Simulation summary

- Al₈PAs₅Sb₂ in Cm, Al-site Zn (ZnAl) (site 3 of 8), 1 in 24: DFT (LDA) theoretical widest DOS gap near the Fermi level EF 0.682 eV, theoretical highest occupied to lowest unoccupied eigenvalue gap 0.000 eV
- HfTiAu₈Zn₆ in Cmmm: MACE-MPA-0 (machine-learned potential) bulk modulus K 107 GPa